DFT results

r2SCAN+D3(BJ) predicts that Br<sub>6</sub>Ca<sub>2</sub>Pb [No. 12] has a shortest distance from Br to its first shell of neighbours of 2.897 Å and a longest distance from Br to its first shell of neighbours of 3.036 Å.

r2SCAN gives Br<sub>2</sub>CdClRb [No. 11] a shortest distance from Br to its first shell of neighbours of 2.794 Å and a longest distance from Br to its first shell of neighbours of 2.923 Å.